Calculated properties

S2SiO6 (#14) was studied in DFT-LDA (remark: doubtful), where its CBM effective mass equals 2.06 m_e. Within revTPSS, GaAlN2 (#156) ((0001) in-plane biaxial strain of -1%) (remark: doubtful: it includes the strain energy of another functional's geometry) is found to have a strain energy per atom of 5.294 meV per atom. L12 La3In (Pm-3m) (+2% biaxial strain in the (110) plane, other dimensions held) was studied in r2SCAN meta-GGA, where its density of states within about 0.2 eV of the Fermi energy equals 1.414 states/eV per atom, its strain energy per atom equals 7.248 meV per atom and its mean biaxial stress (tension positive) equals 1.678 GPa. Sc2InN3 (#164) was studied in HSEsol, where its theoretical E_gap equals 2.09 eV. HfSiO4 (#141) was studied in LAK, where its directionally averaged hole effective mass (harmonic mean) equals 2.463 m_e. Within MACE-MPA-0 (machine-learned potential), Bi2O2Se (#139) (+1.6% (001) biaxial strain, out-of-plane dimension fixed) is found to have a lowest zone-center optical phonon frequency (negative if imaginary) of -44.21 1/cm. Within DFT (PBE), RuIrSi4 (#166) is found to have an average volume per atom of 15.4 Å3/atom. Within DFT (PBE), WTiO4 (#65) is found to have a unit-cell parameter a of 6.677 Å, a unit-cell edge length b of 6.918 Å, a lattice parameter c of 2.869 Å, a mass density of 7.412 g/cm3, a mean nearest-neighbour (NN) spacing of 1.989 Å and a shortest bond length from O to its first coordination sphere of 1.968 Å. Within rVV10, WMo3Se2Te6 (#44) (+2.25% shear deformation between [001] and [100]) is found to have a strain energy per atom of 1.886 meV per atom and a τ of 1.059 GPa. Within DFT (PBE), V2MnCoP2 (#160) is found to have an incompressibility of 205 GPa. Within PBE+D3(BJ), SnHf2MoS8 (#156) is found to have an E_f of -1.10 eV atom⁻¹. Pb3LaTa3O12 (#160) was studied in DFT (PBE), where its theoretical E_gap equals 3.08 eV. Within PBE0@PBE, mixed-valence perovskite CsAuBr3 is found to have a theoretical lowest direct bandgap of 1.734 eV. As measured, it has an optical gap of 1.6 eV (distorted perovskite, optical reflectivity). HfZr (P-6m2) was studied in DFT (PBEsol), where its lowest zone-center optical phonon frequency (negative if imaginary) equals 80.24 1/cm. Within DFT (PBE), Ca3FeCu2Pb3 (#44) is found to have a net magnetization of 0.00 μ_B/atom. Within r2SCAN meta-GGA, RbSr3AsSe2 (#123) ((001) in-plane biaxial strain of -2%) is found to have a density of states within about 0.2 eV of the Fermi energy of 0.180 states/eV per atom, a strain energy per atom of 7.524 meV per atom and a mean biaxial stress (tension positive) of -1.654 GPa.